Within r2SCAN shifted to the HSE06 gap, Cs4CdGe2O7 (P-1, no. 2) is found to have a refractive index at long wavelengths of 1.69, an electronic permittivity of 2.86, a refractive index at 589 nm of 1.72, a birefringence at long wavelengths of 0.049, a birefringence at 589 nm of 0.054 and a Abbe number of 36.
C16H13IN2O (P-1, no. 2) was studied in r2SCAN with spin–orbit coupling, where its valence spin splitting equals 0.00 meV, its valence spin splitting coefficient α equals 0.00 eV Å, its conduction spin splitting equals 0.00 meV and its conduction spin splitting coefficient α equals 0.00 eV Å.